Calculated properties

* a-Ga-Zn-O (Ga:Zn = 2:1) containing an O_i defect, charge -2, as an oxide ion, with O bonded to Ga at 1.88 Å, Zn at 1.91 Å, Zn at 1.94 Å: r²SCAN (remark: a learned potential made the glass) highest harmonic vibrational frequency of the defect atoms (host fixed) 658 cm⁻¹, net Bader charge of that oxygen atom -1.30 e
* H$_3$PO$_4$-assisted hydrolysis of the Si–O bond in Si(CH$_3$)(OH)$_2$-OH (a low-k organosilicate cluster model) in aqueous solution, 3 added explicit waters, c(etchant) = 1 mol/L, along the associative path: r2SCAN-D4/SMD//B3LYP-D4 (remark: this method missed its lab check; in ωB97M-V/SMD it lies below a neighboring minimum, so is no barrier from that side) ΔG(separated reactants → TS1) for Si-O formation with 2 H transfers at 25 °C 65.8 kJ/mol
* zircon-type ZrSiO$_4$, N substituting for O adjacent to N substituting for O, charge -1, spin 1/2, about C1 symmetry, nucleus: Zr with 7 O at 2.13 to 2.30 Å and 1 N at 2.16 Å, 2.16 Å from the atom with the most spin: DD-PBE0 on HSE06 geometries (remark: this charge is never the stable one; the isotropic part lacks core polarization) anisotropic component (A∥ − A$_{iso}$)/2 of the ⁹¹Zr hyperfine tensor -1.14 MHz
* adsorbate-free Ta(110) surface, ordered monolayer of the carboxylic acid C12H24O3 (R-COOH → RCOO* + ½ H2, R = 11-hydroxyundecyl), 3.72 molecules per square nanometre, with 2 in the computational cell: rev-vdW-DF2 (remark: not checked against measurements; a carboxylate has bent over, and binds through its carbon too) monolayer formation energy per molecule from the uncoated substrate and the vapor (negative values favorable) -4.43 eV, reaction energy per unit area relative to the uncoated surface and gas-phase molecules (negative = favorable) -16.5 eV/nm²
* amorphous oxide of In and Zn in the atomic ratio 5:1, H atom (neighbours Zn at 1.75 Å (which has 3 O), In at 2.20 Å (4 O); nearest O at 2.38 and 2.74 Å) at interstitial H (charge 0; as H on metal; nearest metals Zn at 1.8 Å, In at 2.2 Å, In at 2.8 Å, In at 3.0 Å and Zn at 3.1 Å): LAK on r2SCAN geometries (remark: a learned potential made the glass; the structure isn't a minimum in HSE06; this form is never the stable one in HSE06) N$_s$↑ − N$_s$↓ in the atom's PAW sphere 0.184 electrons
* polar orthorhombic (Pca21) Hf$_{0.5}$Zr$_{0.5}$O$_2$ with N on 3.12% of the anion sites and compensating vacancies on 1.56% of the O sites, (001) film, in-plane biaxial strain -2%, a single quasi-random Hf$_{16}$Zr$_{16}$O$_{61}$N$_2$ configuration: PBEsol (remark: not checked against measurements) mean static dielectric constant at fixed strain 22.5, static relative permittivity ε$_r$ along the film normal at constant strain 24.2, mean high-frequency relative permittivity 5.43, static dielectric constant for E ∥ a (long axis), clamped cell 19.8, ε$_{22}$^S (static) 23.3, low-frequency dielectric constant along [001], the polar axis, at constant strain 24.2
* shorted parallel-plate capacitor made of (0001)-oriented WZ Al$_{0.67}$Sc$_{0.33}$N and (111)-oriented, titanium-terminated TiN electrodes, 8 cation planes thick, ordered alloy with zigzag chains of the rarer cation, rock-salt TiN strained to fit the film, abrupt single-domain model, with 1 N removed and 1 O added for each outermost cation at its top interface, polarized away from the top interface, planes counted from the interface that the polarization points away from: r2SCAN+rVV10 (remark: not checked against measurements; the electrode is strained by up to 5.6%) mean cation Bader charge q$_{Bader}$ in cation plane 1 1.74 e, mean cation Bader charge q$_{Bader}$ in cation plane 2 2.23 e, mean cation Bader charge q$_{Bader}$ in cation plane 3 2.23 e, mean cation Bader charge q$_{Bader}$ in cation plane 4 2.23 e, mean cation Bader charge q$_{Bader}$ in cation plane 5 2.23 e, mean cation Bader charge q$_{Bader}$ in cation plane 6 2.23 e
* regular Hf-O bond near the interface of HfSiO$_4$-covered Si(001), 1.4 Å into the amorphous HfSiO4 from interface 1, the upper (001) face of Si against HfSiO4, total charge 0, reaction: Hf-O + H2O → Hf-OH + H-O: HSE06 + transition-state theory with a kT/h prefactor (remark: one path at one site in one model; the bonds that change differ from those named; not checked against measurements) common logarithm of the forward rate coefficient in s⁻¹, with zero-point correction, at 125 °C -7.5, common logarithm of the forward rate coefficient in s⁻¹, with zero-point correction, at 400 °C 1.1, decadic logarithm of the ZPVE-corrected rate constant of the reverse reaction in s⁻¹ at 125 °C 7.0, decadic logarithm of the ZPVE-corrected rate constant of the reverse reaction in s⁻¹ at 400 °C 9.7
* ordered GeSe$_{0.25}$S$_{0.75}$ (P$\bar{1}$, triclinic), Cr interstitial, ordered phase of the alloy: r2SCAN+rVV10 with HSE06 band edges (remark: a lower state may be missing) E$_{ZPL}$ (hole capture, initial charge 0) 0.99 eV
* MgCp2 adsorbed on bare anatase TiO2(101), coverage 0.86 × 10¹⁴ cm⁻², molecular state: r2SCAN+rVV10 (remark: partly dissociated, with a bond stretched by over 18%) energy cost of deforming the surface to its adsorbed geometry 1.38 eV, deformation energy of the adsorbate 3.27 eV, adsorbate-surface interaction energy relative to the deformed fragments -6.08 eV, non-local dispersion part of the adsorption energy -0.72 eV
* solid C16H36N2O2Sb2 (SMILES CC(C)(C)[O][Sb]12=[Sb]([O]C(C)(C)C)([N]1C(C)(C)C)[N]2C(C)(C)C), molecular solid, P21/c, 2 f.u. per primitive cell: PBE0-D4//rev-vdW-DF2 (remark: the same calculation in rev-vdW-DF2 missed its lab check on differences between like compounds) vibrationless sublimation energy Δ$_{sub}$E at 0 K 112.8 kJ/mol, Δ$_{sub}$H at 298 K 109.9 kJ/mol, D4 dispersion contribution to the static sublimation energy 130.3 kJ/mol
* aqueous-phase rupture of the Sn–O linkage by H$_3$PO$_4$ in a tin-oxo photoresist modeled as the cluster Sn(CH$_3$)$_2$(OH)-OSn(OH)$_2$CH$_3$, 3 added explicit waters, c(etchant) = 1 mol/L, via initial addition of the new group to the metal: ωB97M-V/SMD//B3LYP-D4 (remark: this method missed its lab check; includes the metal's uptake of water; the metal may hold too few waters; forms with a further bridge, which can be much lower, were left out) electronic energy ΔE of the prereaction complex referenced to the free reactants -119.8 kJ/mol, electronic energy of the first transition state relative to the separated reactants (Sn-O forms and Sn-O breaks) -97.5 kJ/mol, reaction intermediate electronic energy (bond not yet cleaved, incoming non-water group coordinated to the metal, zero at infinitely separated reactants) -130.3 kJ/mol, relative electronic energy of the product complex (separated reactants set to zero) -128.6 kJ/mol
* 2-atom palladium cluster on the (111) surface of platinum, lowest-energy structure found, unreacted with the surface: r2SCAN+rVV10 (remark: this method missed its lab check; the program warned about an electronic state; this method wrongly makes the bulk metal magnetic) E$_f$/atom, referenced to the bulk metal 0.59 eV
* Pca2₁ HfO$_2$ with 6.25% In on cation sites, compensated by vacancies on 1.56% of O sites, Hf$_{30}$In$_2$O$_{63}$ SQS (one configuration), (001) film strained biaxially by 0%, collective polarization reversal, anions crossing the cation planes, Pbcm-mediated: r2SCAN+rVV10 (remark: this method missed its lab check; real films switch at far lower fields) homogeneous-switching coercive field from the path's steepest slope, forward 20.6 MV/cm, intrinsic E$_c$ from the steepest slope of the path (backward) 18.2 MV/cm
* Pbcn Hf$_{0.5}$Zr$_{0.5}$O$_2$, in-plane lattice fixed to the polar phase's (011) plane at +2% biaxial strain, most stable orientation of this phase, one Hf$_{16}$Zr$_{16}$O$_{64}$ special quasirandom structure: r2SCAN+rVV10 (remark: not checked against measurements) total energy difference with respect to the Pca2_1 ferroelectric film 106.2 meV per formula unit
* Aurivillius-phase SrBi2Ta2O9 (Cmc21), Ir on Bi's site: r²SCAN iridium Bader net charge at a total defect charge of +6 2.49 e, iridium Bader net charge at a total defect charge of +2 1.96 e, iridium Bader net charge at a total defect charge of +1 1.75 e, iridium Bader net charge at a total defect charge of 0 1.45 e, iridium Bader net charge at a total defect charge of -1 1.01 e, iridium Bader net charge at a total defect charge of -2 0.67 e
* amorphous In-Ga-Zn-O (In:Ga:Zn = 4:1:1), O atom (bonded to 1 In, 1 Ga and 1 Zn at 1.85 to 2.17 Å), pristine, quenched model 6: r2SCAN with semicore states (remark: such values missed their lab check; a learned potential made the glass) C_Q (e²qQ/h) of ¹⁷O 2.61 MHz
* tetragonal P42/nmc HfO$_2$ with Tb substituting 18.8% of the cation sites and charge-compensating vacancies on 4.69% of the O sites, zero stress, one Hf$_{26}$Tb$_6$O$_{61}$ special quasirandom structure (SQS): PBEsol (remark: not checked against measurements; the tetragonal cell is distorted, and is tetragonal only on average; nearer to cubic than to tetragonal) smallest of the three pseudocubic lattice parameters 5.122 Å, second-longest pseudocubic lattice parameter 5.123 Å, longest pseudocubic lattice parameter 5.125 Å
* W (Im-3m), Ta on W's site next to a vacancy of W, in the lowest form on its migration path: r²SCAN (remark: the same calculation in PBEsol missed its lab check) lowest eigenvalue of the elastic dipole tensor (positive for lattice expansion) -7.6 eV, middle principal value of the elastic dipole tensor P$_{ij}$ (positive = expands the crystal) -7.6 eV, largest principal value of the elastic dipole tensor (positive for lattice expansion) -7.4 eV
* dehydrated a-SiO$_2$ surface carrying free OH groups (1.4 per nm²) alongside strained, exposed Si atoms, C atom (bonded to H, 2 C and Ru; one of 5 alike) of intact adsorbed (2,4-dimethylpentadienyl)(ethylcyclopentadienyl)ruthenium, 0.69 nm⁻² coverage: HSE06 ΔSCF on r2SCAN+rVV10 geometries (remark: not checked against measurements; one small patch, and a learned potential made the glass; the surface is metastable, as it has a lower form) core-level C 1s binding-energy shift (relative to C bonded to H, 2 C and Ru in gaseous Ru(EtCp)(dmpd), a mean over 5 such atoms) 1.98 eV
* theta-Al$_2$O$_3$ (C2/m, monoclinic), Ga substituting for Al adjacent to an Al-site vacancy, charge -2, spin 1/2, on the Al site with 4 O at a mean 1.77 Å and the Al site with 4 O at a mean 1.77 Å, about C1 symmetry, nucleus: Al with 6 O at 1.84 to 1.97 Å, part of the defect, 3.54 Å from the atom with the most spin: HSE06 (remark: the isotropic part lacks core polarization) ²⁷Al isotropic hyperfine coupling constant -0.33 MHz, ²⁷Al dipolar hyperfine coupling b (A$_∥$ = a$_{iso}$ + 2b) 0.44 MHz
* subsurface C interstitial in Si-terminated C49-TiSi$_2$(021), axes a < c < b, 1.2 C atoms/nm², most stable site up to 2.37 Å deep: rev-vdW-DF2 (remark: the real surface would probably be partly covered by its own adatoms) largest shift in a host atom's position 0.24 Å, energy cost of distorting the host lattice 0.62 eV
* ordered Hf$_{0.5}$Zr$_{0.5}$O$_2$ (Pc, monoclinic), C substituting for O adjacent to Ga substituting for Hf, polar orthorhombic phase, Hf and Zr in alternate (001) planes, charge 0, spin 1/2, on the O site with 2 Hf and 1 Zr at a mean 2.11 Å, about C1 symmetry, nucleus: Zr with 7 O at 2.08 to 2.24 Å, 3.1 Å from the atom with the most spin: HSE06 (remark: this charge is never the stable one; the isotropic part is numerically unsure by about 3 MHz; the isotropic part lacks core polarization) A(⁹¹Zr) principal value (smallest in magnitude) -13.1 MHz, intermediate-magnitude principal value of the ⁹¹Zr hyperfine tensor -13.5 MHz, zirconium-91 principal hyperfine coupling (largest in magnitude) -18.6 MHz
* reaction Al(C2H5)2(EtCp)* → Al(C2H5)(EtCp)* + C2H5* on Al-terminated RuAl(100): harmonic transition-state theory on rev-vdW-DF2 (remark: this method missed its lab check on barriers; an adsorbate's ring lies on the surface, and has nearly left its metal) log10(k$_f$/s⁻¹) at 200 °C 5.3, log10(k$_f$/s⁻¹) at 300 °C 6.8, log10(k$_f$/s⁻¹) at 400 °C 7.8